Simulation summary

strontium magnesium gallium nitride SrMg2Ga2N4 (space group No. 12), (20-3) facet by r2SCAN -> ionization potential (IP) 3.77 eV
scandium copper oxide Sc4Cu2O (space group No. 139) by r2SCAN -> computed band-gap energy 0.00 eV